DFT results

r²SCAN molecular dynamics predicts that one impact of a neutral 25 eV Ar atom on chlorinated monoclinic HfO2(-111), with 2.3 terminal Cl and 6.9 bridging Cl per nm² (incident along the normal, aimed at a point 0.1 Å from the highest Hf atom, on a line that passes 0.10 Å from Hf at the top and 1.27 Å from O 1.5 Å below the top, slab at 0 K) (remark: not checked against measurements; one trajectory, not a mean) has a number of unhealed bond breaks in the slab of 0.00.
r²SCAN ΔSCF on r²SCAN+rVV10 geometries predicts that an O atom (bonded to O, and to Ti of the surface; accepting an H bond from O; one of 2 alike) of intact adsorbed O3 on TiN(111), with a full layer of O in the places of the next N, and H on one O in three (coverage 1.08 per nm²) (remark: its lab check passed, but had no case like this; an idealized termination; at best metastable, as a reacted form is lower; a bond of the surface opens) has an O 1s binding energy (referenced to the Fermi level, calibrated to one measured line) of 531.36 eV.